Calculated properties

Crystal; Symmetry; Functional; Result
rhombohedral NbSi₂P₄; R3m, #160; optB86b-vdW; "mass density 3.38 g/cm3; energy above the convex hull of competing phases 78 meV atom⁻¹; density of states at the Fermi level 0.38 per eV per atom"
rhombohedral LiMg₄Pd₄GeSb₃; R3m, #160; r²SCAN+rVV10, for the best-conducting or the mean polarisation; first plasmon energy Ep (best-conducting or mean polarisation) 2.09 eV